Computed values

## tetragonal Pt₂Si (I4/mmm)
MS1 results
density of states within about 0.2 eV of the Fermi energy: 0.246 states/eV per atom
Fermi velocity averaged over the Fermi surface: 10.36 10⁵ m/s

## tetragonal NiPdZn₂As₂ (P-4m2), uniaxial strain ε = +1.5% along [100]
DFT (r2SCAN) results
density of states within about 0.2 eV of the Fermi energy: 0.317 states/eV per atom

## trigonal TaCrSiC₃ (P3m1)
PET-OMat-S (machine-learned potential) results
mean atomic volume: 11.8 Å3/atom

## YCuOSe (P4/nmm), at 5 GPa
WC results
mean atomic volume: 15.3 Å3/atom